compound  space group  case  functional  remark  result
NbNi2Al  P63/mmc  (10-10) surface, 10.4 Å film  v2-sregTM  -  workfunction 4.16 eV
Ba2TaNbO6  Fm-3m  -  DFT (LDA)  -  cell volume per atom 13.4 Å3/atom
CsClF2  C2/m  neutral F vacancy, 32-atom cell  DFT-PBEsol  -  total spin moment ms of the cell 1 Bohr magnetons; largest local magnetic moment (spin contribution) 0.453 Bohr magnetons
Ag3TeSeS2F  Cm  -  TASK  -  absorption edge at α = 10 μm⁻¹ 2.251 eV; power reflection coefficient at 589 nm 25.89 %; index of refraction at 589 nm 3.058; extinction coefficient at 589 nm 0.193; index of refraction at 193 nm 1.956; extinction coefficient at 193 nm 0.907
Cu₄PdPt₅  P4/mmm, tetragonal  (110) facet, 3.9 Å thin film  DFT-HSE06  doubtful: it includes the strain energy of another functional's geometry  E_surf 1.91 J m⁻²
LaPtRhGe2  -  (100) film, about 8 Å thick (on the ordered crystal's own axes), with Ir for the outermost Pt  optB88-vdW  -  workfunction 4.09 eV
CuLaBaS₃  Pnma, orthorhombic  Cd substitutional on Cu, 1 out of 8  DFT-HSE06  -  calculated largest energy gap near the Fermi level 1.889 eV; calculated occupied-unoccupied gap 0.000 eV
ZnAgCr₄S₈  I4̄m2, tetragonal  neutral antisite Cr on the S sublattice (next to 3 Cr and 1 Zn), 28-atom supercell, referenced to the pure elements  DFT-r2SCAN  doubtful: it includes the strain energy of another functional's geometry  formation energy 3.03 eV
In₂ScYN₄  P2₁/m, monoclinic  La substitutional on Y, 1 out of 4  DFT-HSE06  -  ΔE_sub 1.53 eV
HgZn4S3Te2  R3m  (11-20) surface, 6.1 Å film  DFT-r2SCAN  -  mean nearest-neighbour (NN) spacing 2.367 angstrom; slab thickness between the outermost nuclei 4.747 angstrom; shortest interatomic contact 2.247 angstrom
Si₄C  Imm2, orthorhombic  Bi substitutional on Si (site 2 of 5), 1 out of 40  DFT-HSE06  -  ΔE_sub 3.43 eV
Pt₃Co  P4/mmm, tetragonal  (110) facet, 7.7 Å thin film  MS-PBEl  doubtful  density of states within about 0.2 eV of the Fermi energy 0.944 states/eV per atom
TiTa  P4/nmm  (100) surface, 11.4 Å film  SG4  -  density of states within about 0.2 eV of the Fermi energy 1.548 states/eV per atom
ZnAu₅Pd₆  Immm, orthorhombic  Pt substitutional on Au (site 2 of 3), doped with 4% platinum  DFT-r2SCAN  doubtful: it relaxed to a cell whose proportions differ from the given one's by over 8%  density of states within about 0.4 eV of the Fermi energy 0.609 states/eV per atom
AgCu3Zn4  P4/mmm  Au substituting for Cu (site 3 of 3), 1 in 12  r2SCAN+D3(BJ)-ATM  doubtful: it includes the strain energy of another functional's geometry  ΔE_sub -0.11 eV
magnesium orthosilicate  Fddd, orthorhombic  (010) facet, 11.6 Å thin film  DFT (LDA)  -  E_vac − E_CBM 3.95 eV
Y5Pt2Ag  I4/mcm  neutral Y-on-Ag antisite, 32-atom cell, from the pure elements  DFT-HSE06  doubtful: it includes the strain energy of another functional's geometry  formation energy 1.75 eV
ordered In₀.₅Ga₀.₅Se  Imm2, orthorhombic  nanosheet, 1-layer  HSE06+D3  -  calculated bandgap 2.46 eV
Cu₅Ni₄  I4/mmm, tetragonal  (110) facet, 10.5 Å thin film  DFT-HSE06  doubtful: it includes the strain energy of another functional's geometry  E_surf 1.04 J m⁻²
Rh₄NiFeS₈  F4̄3m, cubic  -  optB88-vdW  -  cell volume per atom 16.6 Å3/atom
Pd4Au5  Immm  (010) surface, 8.5 Å film  DFT-PBEsol  -  density of states within about 0.2 eV of the Fermi energy 0.879 states/eV per atom
La₆NSe₃S₂  C2/m, monoclinic  -  DFT-PBEsol  -  cell volume per atom 24.7 Å3/atom
CsBr2  I4/mmm  (100) surface, 12.2 Å film  MS2  doubtful: it includes the strain energy of another functional's geometry  E_surf 0.21 J m⁻²
AgCo₃Ti₈  P4/mmm, tetragonal  Cu substitutional on Ag, 1 out of 4  PET-OMat-S (machine-learned potential)  -  ΔE_sub 0.05 eV
MoNb₄S₁₀  R3m, rhombohedral  neutral missing Nb atom (site 4 of 4), 45-atom supercell, referenced to the pure elements  HSE06+D3(BJ)  doubtful: it includes the strain energy of another functional's geometry  formation energy 5.88 eV
CoAsO4  Pnc2  Zn substituting for Co, 1 in 4  DFT-PBEsol  -  total spin moment ms of the cell 1 Bohr magnetons; largest local magnetic moment (spin contribution) 0.254 Bohr magnetons
YSr₂S₃  P3̄m1, trigonal  -  DFT-HSE06  -  calculated bandgap 0.00 eV
Ta3Nb4  I4/mmm  -  DFT-PBEsol  -  cell volume per atom 17.6 Å3/atom
PbInLa₆Ge  P6̄, hexagonal  -  DFT-PBEsol  -  cell volume per atom 30.9 Å3/atom
CuIn2AsS2  I-4m2  -  DFT-r2SCAN  -  formation energy from the elements -0.54 eV/atom
Al₄AgMgBa₂  C2/m, monoclinic  -  AM05  doubtful: it includes the strain energy of another functional's geometry  mixing energy relative to BaAgAl₂ and BaMgAl₂ in the R3̄m structure 3.922 meV/atom
ZnRh₃La₂Si₄  P4̄m2, tetragonal  Co substitutional on Rh (5-fold site), 1 out of 12  optB88-vdW  -  density of states within about 0.4 eV of the Fermi energy 0.615 states/eV per atom